Simulation summary

Compound & Symmetry & Functional & Result \\
\hline
Mg$_{3}$HfZr$_{2}$N$_{6}$ & C2/m & r2SCAN & static k value 47.2 \\
ZrW2B2 & I4/mmm & TM & formation energy per atom -0.35 eV/atom \\